Computed values

We ran r2SCAN meta-GGA on CaF2-type nickel disilicide (at 600 kelvin) and found that its median mean free path of heat-carrying phonons is 13 nm, its median group velocity of heat-carrying phonons is 3.9 km s⁻¹ and its thermal-conductivity-weighted median phonon lifetime is 3.0 ps.

We ran r2SCAN+rVV10 on cubic AgBi5Te8 (space group F-43m) (at 300 kelvin) and found that its median mean free path of heat-carrying phonons is 14 nm, its median group velocity of heat-carrying phonons is 0.88 km s⁻¹ and its thermal-conductivity-weighted median phonon lifetime is 16 ps.

We ran r2SCAN meta-GGA on orthorhombic KSrVO4 (potassium strontium orthovanadate) (space group P212121) (at 300 kelvin) and found that its median mean free path of heat-carrying phonons is 8.4 nm, its median group velocity of heat-carrying phonons is 2.7 km s⁻¹ and its thermal-conductivity-weighted median phonon lifetime is 3.1 ps.

We ran r2SCAN+rVV10 on monoclinic MnSbS2Br (space group C2/m) (at 300 kelvin) and found that its median mean free path of heat-carrying phonons is 16 nm, its median group velocity of heat-carrying phonons is 2.1 km s⁻¹ and its thermal-conductivity-weighted median phonon lifetime is 7.0 ps.

We ran r2SCAN meta-GGA on verneite (Na2Ca3Al2F14) (at 300 kelvin) and found that its median mean free path of heat-carrying phonons is 7.0 nm, its median group velocity of heat-carrying phonons is 2.8 km s⁻¹ and its thermal-conductivity-weighted median phonon lifetime is 2.3 ps.

We ran r2SCAN meta-GGA on rhombohedral NaCrSe2 (space group R-3m) (at 300 kelvin) and found that its median mean free path of heat-carrying phonons is 20 nm, its median group velocity of heat-carrying phonons is 2.2 km s⁻¹ and its thermal-conductivity-weighted median phonon lifetime is 8.9 ps.

When AgCd2GaTe4 (space group I-42m) (at 300 K) is calculated with r2SCAN+rVV10, the median mean free path of heat-carrying phonons is 86 nm, the median group velocity of heat-carrying phonons is 1.5 km s⁻¹ and the thermal-conductivity-weighted median phonon lifetime is 43 ps.

When rhombohedral Mg3Ni3MnO8 (space group R-3m) (at 300 kelvin) is calculated with r2SCAN+U, the median mean free path of heat-carrying phonons is 50 nm, the median group velocity of heat-carrying phonons is 4.4 km s⁻¹ and the thermal-conductivity-weighted median phonon lifetime is 13 ps.